DFT results

With r²SCAN, we obtain for NbN [Fm-3m] (in compression along [111], other stresses relaxed) (remark: in r2SCAN the structure is unstable, or nearly so, even before it's strained) a true stress in compression at 0.8% strain of 1.48 GPa, a true stress in compression at 2% strain of 4.03 GPa, a true stress in compression at 4% strain of 9.66 GPa, a true stress in compression at 6% strain of 16.1 GPa, a true stress in compression at 8% strain of 21.9 GPa and a true stress in compression at 10% strain of 27.3 GPa. With r²SCAN, we obtain for cubic aluminum arsenide (AlAs) [F-43m] ([100] compression with full transverse and shear relaxation) a true stress in compression at 12% strain of 6.96 GPa, a true stress in compression at 14% strain of 7.64 GPa, a true stress in compression at 16% strain of 8.25 GPa, a true stress in compression at 18% strain of 8.81 GPa, a true stress in compression at 20% strain of 9.33 GPa and a true stress in compression at 22% strain of 9.70 GPa. With RPBE, we obtain for tetragonal titanium aluminide (TiAl) [P4/mmm] (L1_0 structure, uniaxial compression along [100], other stresses relaxed) a true stress in compression at 12% strain of 9.37 GPa, a true stress in compression at 14% strain of 9.74 GPa and a true stress in compression at 16% strain of 9.45 GPa.